First-principles data

the learned potential PET-MAD (on structures that it relaxed and DFT didn't) gives TaNbN3 (Pnma) (ion: Nb, by: vacancy) a niobium vacancy migration energy E_m (machine-learning interatomic potential) of 2.77 eV.